DFT results

| crystal | symmetry | method | magnetic moment [μB/atom] |
|---|---|---|---|
| TiAg2BaSe4 | P2 | DFT (r2SCAN) | 0.00 |